DFT results

r2SCAN with hybrid band edges gives the a-Ta₀.₆Zr₀.₄O₂.₃/4H-SiC insulator-semiconductor interface (remark: a learned potential made the glass; this method failed a lab check: barrier for electrons) a conduction-band offset (insulator minus the semiconductor) of 0.312 eV.

r2SCAN+rVV10 with HSE06 band edges gives a Bi₄Se₃ (0001) contact to K₃As (0001) (remark: this method failed a lab check: a barrier's change between two metals on one substrate) an electron barrier height of 0.408 eV and a hole barrier height of 0.321 eV.

r2SCAN with HSE06 band edges predicts that RhGe on InAlAs2(110) (remark: this method failed a lab check: a barrier's change between two contacts on one III–V crystal; this method failed a lab check: a barrier's change between two nitrides or other such compounds on Si or Ge) has an electron barrier height of 0.570 eV and a hole barrier height of 0.790 eV.

r2SCAN+rVV10 with HSE06 band edges predicts that a MnAs (10-10) contact to Sm₂O₂S (01-11) (remark: this method failed a lab check: a barrier's change between two metals on one substrate; 4f levels left out) has an electron barrier height of 1.87 eV and a hole barrier height of 2.06 eV.